Crystal, Space group, System, Theory, Remark, Result
BaCuAlSi2, No. 119, "As_Si, 1 in every 10 substituted", DFT-r2SCAN, -, lattice constant a 4.307 Å; cell parameter along the c axis 10.89 Å; mean distance between the dopant and its 5 nearest neighbours 2.750 Å; volumetric strain based on volume per atom 1.822 %
Na2LiRh3S6, No. 148, -, r2SCAN+rVV10, -, hole effective mass mh* harmonically averaged over directions 1.347 mₑ
chalcopyrite AgAlS2, No. 122, "Fe_Al, 25% Fe-doped", DFT-PBEsol, -, net μ_spin per cell 4.997 μ_B; highest spin magnetic moment among all atomic sites 3.404 μ_B
sulphotsumoite (Bi3Te2S), -, "Br_S, 1 in every 6 substituted", r2SCAN+SOC, doubtful: it includes the strain energy of another functional's geometry, substitutional energy -0.7 eV
W2RuNi, -, "(100) film, about 8 Å thick ({110} on the underlying tetragonal axes), with Ir for the outermost Ni", DFT-PBEsol, -, workfunction 4.9 eV
Zr6RuBi2, P31m, "Nb substituting for Zr (14-fold site), 1 in 18", DFT-PBEsol, -, DOS within ~0.4 eV of EF 0.896 states/eV per atom
BiSbTe3, No. 11, "2D sheet, 2-layer slab", rev-vdW-DF2, -, calculated Eg 0.5 eV
Sn3PtS4Se4, No. 156, "Ga_Sn (site 1 of 3), 1 in every 9 substituted", rVV10, -, substitutional energy 0.2 eV
MgHfZrPd(110) surface, No. 99, 6.9 Å thick film, DFT-r2SCAN, -, workfunction 3.8 eV
WMo3Ge5Si3, No. 99, "V_W (q = 0), supercell of 48 atoms", r2SCAN-L, -, DOS within ~0.4 eV of EF 0.231 states/eV per atom
ZrNiGe(010) surface, No. 62, 3.9 Å thick film, DFT-r2SCAN, -, mean nearest-neighbour distance 2.457 Å; film thickness (nucleus to nucleus) 2.452 Å; shortest interatomic distance d_min 2.455 Å
infinite-layer SrCuO2, -, "Fe_Cu, 1 in every 8 substituted", r2SCAN+rVV10, -, spin polarization around the Fermi energy 35.17 %; net μ_spin per cell 2.911 μ_B; highest spin magnetic moment among all atomic sites 2.918 μ_B
Bi2InO4F(010) surface, No. 12, 8.5 Å thick film, DFT-HSE06, -, surface formation energy 0.8 J m-2
K2PdF3Br, Amm2, -, DFT-HSE06, -, calculated Eg^dir 2.797 eV
CuSnF6, No. 2, -, vdW-DF, -, highest spin magnetic moment among all atomic sites 0.734 μ_B
Ti4Co3Ni, Amm2, -, DFT-r2SCAN, -, average distance d_avg from Ni to the 11 nearest atoms 2.659 Å